DFT results

CH3CH2I* → CH3CHI* + H* on W(110) / optB88-vdW//rev-vdW-DF2 (remark: the same calculation in rev-vdW-DF2 missed its lab check; the path may rise further; only an estimate, as no saddle converged; a reactant or product has no intact minimum; further bonds break past the saddle) / reaction barrier measured from the adsorbed reactant: 0.12 eV / ETS relative to the gas-phase reactant: -1.20 eV
monoclinic HfO2 (space group P21/c), W on Hf's site next to a vacancy of O, charge -1, spin 3/2, on the O site with 3 Hf at a mean 2.08 Å, about C1 symmetry, nucleus: W with 5 O at 2.02 to 2.68 Å, part of the defect and with the most spin / DD-PBE0 on HSE06 geometries (remark: transition-metal guests' couplings missed their lab check; much of the isotropic part may be the PAW potential's error; the PAW potential made test molecules' isotropic parts too large; the orbital term is left out, and may be large; the isotropic part lacks core polarization) / ¹⁸³W isotropic hyperfine coupling constant: -109 MHz
HfZrO4 (space group Pc), Si on Hf's site next to a vacancy of O, on the O site with 2 Hf + 1 Zr neighbours at a mean 2.11 Å, net spin 0 μB at charge +2 and 1 μB at charge +1 / HSE06 (remark: one charge is never the lowest (negative U); such values missed their lab check) / E_rel (q = +2, from the q = +1 geometry): 1.25 eV / Huang–Rhys factor on the q = +2 potential energy surface, starting from the q = +1 structure: 43 / ħΩ (charge +2, +2/+1 configuration coordinate): 25 meV / E_rel (q = +1, from the q = +2 geometry): 1.16 eV / Huang–Rhys factor on the q = +1 potential energy surface, starting from the q = +2 structure: 38 / ħΩ (charge +1, +2/+1 configuration coordinate): 26 meV
amorphous In-Ga-Zn oxide (In:Ga:Zn = 4:2:3), O atom (bonded to 3 In; 3.15 Å from the defect) at an O vacancy (charge 0; the missing O was bonded to 2 In and 1 Zn; nearest metals In at 1.8 Å, Zn at 2.0 Å, In at 2.1 Å, In at 3.5 Å and Ga at 3.5 Å) / r2SCAN (remark: such values missed their lab check; a learned potential made the glass; the sign means little, as η is near 1) / ¹⁷O QCC (C_Q): 3.30 MHz / quadrupole asymmetry parameter η: 0.95
α-cristobalite SiO2(101) with 4.9 single silanols per nm², gain peak (mostly the O-H stretch of hydrogen-bonded OH bonded to Si) in the infrared difference spectrum (after less before, reacting groups only, field normal to the surface, 20 cm-1 line width) of the step Zr-O-H* + HfCl4 → Zr-O-HfCl3* + HCl (earlier: ZrCl4 binds at O-H and loses Cl as HCl, then H2O replaces the grafted group's Cl with OH, releasing HCl (three times)), 1.6 nm² cell / r2SCAN+rVV10 (remark: not checked against measurements; the product may have lower forms) / increase in infrared intensity per cell (equivalent single line of the same height): 130 km/mol
supported Pt_5 cluster on bare NiAl(110), lowest heaped or upright form / r2SCAN+rVV10 / closest Pt···Pt contact within the cluster: 2.57 Å / shortest distance to a surface Al atom: 2.39 Å / Bader net charge on the supported cluster (positive = electron-deficient): -4.27 e / cluster-projected net spin moment, Hirshfeld scheme: 0.0 μB / E_adh, frozen free-cluster reference (positive = bound): 14.96 eV
reaction Ir(Me-amd)(CO)2* → Ir(Me-amd)(CO)* + CO* on Ir(111) precovered with 6.2 CH3 per nm², 1.61 nm² cell, Me-amd: N,N'-dimethylacetamidinate / optB88-vdW//rev-vdW-DF2 (remark: the same calculation in rev-vdW-DF2 missed its lab check on clean surfaces' barriers) / reaction barrier measured from the adsorbed reactant: 0.33 eV / ETS relative to the gas-phase reactant: -1.47 eV / coverage-induced shift of the transition-state energy from its clean-surface value, both relative to the gas phase: 1.74 eV
2H-MoTe2 (space group P6_3/mmc), Rh(Mo) defect / HSE06 (remark: this charge state isn't settled) / minimum Rh–Te interatomic distance in charge state +2: 2.61 Å / off-centre displacement of the Rh atom at charge +2: 0.25 Å
a-In–Ga–Zn–O with cation ratio In:Ga:Zn = 5:1:6, O atom (bonded to 1 In, 1 Ga and 1 Zn; 3.88 Å from the defect) at an O vacancy holding one H (charge +1; as H on metal; the missing O was bonded to 2 In and 2 Zn; nearest metals Zn at 1.7 Å, In at 2.0 Å, In at 2.6 Å, Zn at 2.8 Å and Zn at 3.0 Å) / r2SCAN (remark: not checked against measurements; a learned potential made the glass; without the cell's charged background, about 0.2 eV higher per unit of positive charge; with the core hole its sign may differ) / initial-state O 1s core-level binding energy shift relative to the O average in the defect-free film: -0.28 eV / O 1s BE shift (initial state only, same atom, defective minus pristine): 0.00 eV
amorphous In-Ga oxide (In:Ga = 1:5), O atom (bonded to 3 Ga; 3.74 Å from the defect) at interstitial H (charge +1; as a hydroxyl; nearest metals Ga at 2.4 Å, Ga at 2.5 Å, In at 2.5 Å, Ga at 2.7 Å and Ga at 3.3 Å) / LAK on r2SCAN geometries (remark: such values missed their lab check; a learned potential made the glass) / ¹⁷O QCC (C_Q): 6.24 MHz
clean monoclinic WO3(001), ordered monolayer of the carboxylic acid C7HF5O2 (R-COOH → RCOO* + H*, R = pentafluorophenyl, H* on a surface anion), 3.69 molecules per nm², 2 per cell / optB88-vdW on rev-vdW-DF2 geometries (remark: not checked against measurements; protons moved, so the layer isn't quite the equation's product) / average reaction energy per adsorbate (uncoated surface and gas as reference, negative = favourable): -1.76 eV
initially bare amorphous InGaZnO4, then modified (added HCl: 7.7 per nm²), recoil ejection of GaCl from the surface, kick along the outward normal to the group GaCl as a whole with ligands that it shared with its neighbours, which has 3 Ga-O, 1 Ga-Cl and 1 Cl-Zn bonds to the surface and whose Ga lies 4.11 Å below the highest atom, 1.16 nm² cell at 0 K, one trajectory after a recoil of 12.54 eV, the departing fragment being the kicked atoms with any ligands that hung on them, less any that have broken away / r2SCAN molecular dynamics (remark: may be off, as the trajectory didn't conserve energy well; a learned potential made the glass) / fragment magnetic moment from atomic-sphere integration, t = 111.8 fs: 0.00 μB / fragment magnetic moment from atomic-sphere integration, t = 137.9 fs: 0.00 μB / fragment magnetic moment from atomic-sphere integration, t = 172.87 fs: 0.00 μB / fragment magnetic moment from atomic-sphere integration, t = 219.51 fs: 0.00 μB / fragment magnetic moment from atomic-sphere integration, t = 272.73 fs: 0.00 μB / fragment magnetic moment from atomic-sphere integration, t = 328.76 fs: 0.00 μB